Simulation summary

With r²SCAN+rVV10, we obtain for the etch step (*O)2SiF2 + H(g) → (*O)SiF2• + *OH (H• breaking the Si-O back bond, from the O side) on amorphous SiO2 with 4.1 F per nm² (at a site with one Si that starts bonded to F at 1.56, F at 1.58, O at 1.60 and O at 1.61 Å, whose 1.61 Å bond breaks, 1.45 nm² cell) (remark: one patch of a glass that a learned potential made; one site of one small amorphous model; the surface is metastable, as it has a lower form) a ZPE correction to the reactant adsorption energy of 0.02 eV.